Calculated properties

Pd₂Pt₂Cu₅ intermetallic (P1̄); DFT (r2SCAN); optical absorption per unit volume of a small spherical particle in water between 400 and 700 nm: 17 μm²/μm³; optical absorption per unit volume of a small spherical particle in water between 700 and 1350 nm: 4.0 μm²/μm³
calcium platinum indium silicide Ca₂Pt₄InSi₃ (P4̄m2); DFT (r2SCAN); optical absorption per unit volume of a small spherical particle in water between 400 and 700 nm: 27 μm²/μm³; optical absorption per unit volume of a small spherical particle in water between 700 and 1350 nm: 5.6 μm²/μm³
Y4SiS3 (I4/mmm); DFT (r2SCAN); optical absorption per unit volume of a small spherical particle in water between 400 and 700 nm: 20 μm²/μm³; optical absorption per unit volume of a small spherical particle in water between 700 and 1350 nm: 19 μm²/μm³
Sc₆Pt₅Ag intermetallic (Immm); DFT (r2SCAN); optical absorption per unit volume of a small spherical particle in water between 400 and 700 nm: 31 μm²/μm³; optical absorption per unit volume of a small spherical particle in water between 700 and 1350 nm: 5.4 μm²/μm³
nickel platinum nitride Ni₃PtN (Pm3̄m); DFT (r2SCAN); optical absorption per unit volume of a small spherical particle in water between 400 and 700 nm: 20 μm²/μm³; optical absorption per unit volume of a small spherical particle in water between 700 and 1350 nm: 5.2 μm²/μm³
Ba2Zn2SnAs4 (C2/m); r2SCAN+rVV10; optical absorption per unit volume of a small spherical particle in water between 400 and 700 nm: 12 μm²/μm³; optical absorption per unit volume of a small spherical particle in water between 700 and 1350 nm: 4.3 μm²/μm³
HfSSi (P4/nmm); DFT (r2SCAN); optical absorption per unit volume of a small spherical particle in water between 400 and 700 nm: 12 μm²/μm³; optical absorption per unit volume of a small spherical particle in water between 700 and 1350 nm: 6.3 μm²/μm³
Y4ScCu5 (P4/mmm); DFT (r2SCAN); optical absorption per unit volume of a small spherical particle in water between 400 and 700 nm: 30 μm²/μm³; optical absorption per unit volume of a small spherical particle in water between 700 and 1350 nm: 6.5 μm²/μm³
As₂GeRu₃Sc₃ (P6̄2m); DFT (r2SCAN); optical absorption per unit volume of a small spherical particle in water between 400 and 700 nm: 11 μm²/μm³; optical absorption per unit volume of a small spherical particle in water between 700 and 1350 nm: 5.0 μm²/μm³
Ba₂MgAg₆Al intermetallic (R3̄m); DFT (r2SCAN); optical absorption per unit volume of a small spherical particle in water between 400 and 700 nm: 35 μm²/μm³; optical absorption per unit volume of a small spherical particle in water between 700 and 1350 nm: 4.7 μm²/μm³
La₇Ni₃ intermetallic (P6₃mc); DFT (r2SCAN); optical absorption per unit volume of a small spherical particle in water between 400 and 700 nm: 18 μm²/μm³; optical absorption per unit volume of a small spherical particle in water between 700 and 1350 nm: 4.0 μm²/μm³
HfCrAl₆ intermetallic (P4/mmm); DFT (r2SCAN); optical absorption per unit volume of a small spherical particle in water between 400 and 700 nm: 11 μm²/μm³; optical absorption per unit volume of a small spherical particle in water between 700 and 1350 nm: 4.5 μm²/μm³
AsBa₂GaGe (P2₁/m); r2SCAN+rVV10; optical absorption per unit volume of a small spherical particle in water between 400 and 700 nm: 14 μm²/μm³; optical absorption per unit volume of a small spherical particle in water between 700 and 1350 nm: 4.9 μm²/μm³
YTa2Al4 (I4/mmm); DFT (r2SCAN); optical absorption per unit volume of a small spherical particle in water between 400 and 700 nm: 13 μm²/μm³; optical absorption per unit volume of a small spherical particle in water between 700 and 1350 nm: 5.6 μm²/μm³
Li₄Au₂CdAl intermetallic (P4̄m2); DFT (r2SCAN); optical absorption per unit volume of a small spherical particle in water between 400 and 700 nm: 40 μm²/μm³; optical absorption per unit volume of a small spherical particle in water between 700 and 1350 nm: 1.7 μm²/μm³
iron cobalt germanide Fe₂Co₃Ge (P3̄m1); DFT (r2SCAN); optical absorption per unit volume of a small spherical particle in water between 400 and 700 nm: 13 μm²/μm³; optical absorption per unit volume of a small spherical particle in water between 700 and 1350 nm: 5.2 μm²/μm³
zirconium gallium selenide Zr₅Ga₂Se₂ (Cmce); DFT (r2SCAN); optical absorption per unit volume of a small spherical particle in water between 400 and 700 nm: 16 μm²/μm³; optical absorption per unit volume of a small spherical particle in water between 700 and 1350 nm: 6.0 μm²/μm³
Y₅Ru₄Sn intermetallic (P4/mmm); DFT (r2SCAN); optical absorption per unit volume of a small spherical particle in water between 400 and 700 nm: 17 μm²/μm³; optical absorption per unit volume of a small spherical particle in water between 700 and 1350 nm: 6.4 μm²/μm³
LaIrIn₄Ga intermetallic (P4/mmm); DFT (r2SCAN); optical absorption per unit volume of a small spherical particle in water between 400 and 700 nm: 17 μm²/μm³; optical absorption per unit volume of a small spherical particle in water between 700 and 1350 nm: 4.9 μm²/μm³
scandium titanium arsenide Sc₃TiAs₄ (Cmmm); DFT (r2SCAN); optical absorption per unit volume of a small spherical particle in water between 400 and 700 nm: 13 μm²/μm³; optical absorption per unit volume of a small spherical particle in water between 700 and 1350 nm: 6.6 μm²/μm³
Ta₈Co intermetallic (I4/mmm); DFT (r2SCAN); optical absorption per unit volume of a small spherical particle in water between 400 and 700 nm: 14 μm²/μm³; optical absorption per unit volume of a small spherical particle in water between 700 and 1350 nm: 4.4 μm²/μm³
Mg₇Ga₂Al₂ intermetallic (P1̄); DFT (r2SCAN); optical absorption per unit volume of a small spherical particle in water between 400 and 700 nm: 7.3 μm²/μm³; optical absorption per unit volume of a small spherical particle in water between 700 and 1350 nm: 2.4 μm²/μm³
Sr₂PdCuGa₄ intermetallic (Amm2); DFT (r2SCAN); optical absorption per unit volume of a small spherical particle in water between 400 and 700 nm: 22 μm²/μm³; optical absorption per unit volume of a small spherical particle in water between 700 and 1350 nm: 5.9 μm²/μm³
CaPdAu₂ intermetallic (R3̄m); DFT (r2SCAN); optical absorption per unit volume of a small spherical particle in water between 400 and 700 nm: 23 μm²/μm³; optical absorption per unit volume of a small spherical particle in water between 700 and 1350 nm: 5.6 μm²/μm³
nickel aluminum arsenide Ni₈Al₂As (Immm); DFT (r2SCAN); optical absorption per unit volume of a small spherical particle in water between 400 and 700 nm: 22 μm²/μm³; optical absorption per unit volume of a small spherical particle in water between 700 and 1350 nm: 4.8 μm²/μm³
Ru2Ir (Cm); DFT (r2SCAN); optical absorption per unit volume of a small spherical particle in water between 400 and 700 nm: 5.8 μm²/μm³; optical absorption per unit volume of a small spherical particle in water between 700 and 1350 nm: 3.0 μm²/μm³
Sc₃HfNi₈ intermetallic (R3m); DFT (r2SCAN); optical absorption per unit volume of a small spherical particle in water between 400 and 700 nm: 16 μm²/μm³; optical absorption per unit volume of a small spherical particle in water between 700 and 1350 nm: 3.0 μm²/μm³
TmAl3 (Pm-3m); DFT (r2SCAN); optical absorption per unit volume of a small spherical particle in water between 400 and 700 nm: 8.8 μm²/μm³; optical absorption per unit volume of a small spherical particle in water between 700 and 1350 nm: 5.4 μm²/μm³
Pr₅Bi₃ intermetallic (P6₃/mcm); r2SCAN+rVV10; optical absorption per unit volume of a small spherical particle in water between 400 and 700 nm: 13 μm²/μm³; optical absorption per unit volume of a small spherical particle in water between 700 and 1350 nm: 6.4 μm²/μm³
Ti5Nb5As6 (Amm2); DFT (r2SCAN); optical absorption per unit volume of a small spherical particle in water between 400 and 700 nm: 14 μm²/μm³; optical absorption per unit volume of a small spherical particle in water between 700 and 1350 nm: 3.9 μm²/μm³
Y2Mg3Ag2 (C2/m); DFT (r2SCAN); optical absorption per unit volume of a small spherical particle in water between 400 and 700 nm: 28 μm²/μm³; optical absorption per unit volume of a small spherical particle in water between 700 and 1350 nm: 5.0 μm²/μm³
LaAuGaAl₂ intermetallic (Imm2); DFT (r2SCAN); optical absorption per unit volume of a small spherical particle in water between 400 and 700 nm: 13 μm²/μm³; optical absorption per unit volume of a small spherical particle in water between 700 and 1350 nm: 4.3 μm²/μm³